DFT (PBEsol) gives TaNbN2 (Imm2) an E_form of -1.3 eV/atom.

PBE+D3(BJ) predicts that cubic CdSe (Fm3̄m, no. 225) has an E_form of -0.5 eV/atom. When CdSe (P63mc) is measured, the formation enthalpy is -0.7504 eV/atom.

DFT (PBE) gives tetragonal Cs₂AgSbCl₆ (P4/mmm, no. 123) an E_form of -1.3 eV/atom.

DFT (PBE) predicts that monoclinic MgSnGe₂N₄ (Cm, no. 8) (remark: doubtful: it includes the strain energy of another functional's geometry) has an E_form of -0.1 eV/atom.

DFT (PBEsol) gives monoclinic Cd₅Zn₂O₇ (C2/m, no. 12) an E_form of -1.1 eV/atom.

DFT (PBE) predicts that tetragonal LiInO₂ (P4/nmm, no. 129) (remark: doubtful: it includes the strain energy of another functional's geometry) has an E_form of -1.6 eV/atom.

PBEsol+D3(BJ) predicts that rhombohedral Ag₃AsO₃ (R3c, no. 161) (remark: doubtful: it includes the strain energy of another functional's geometry) has an E_form of -0.5 eV/atom.

rev-vdW-DF2 gives trigonal SnMoTe₄ (P3m1, no. 156) an E_form of 0.0 eV/atom.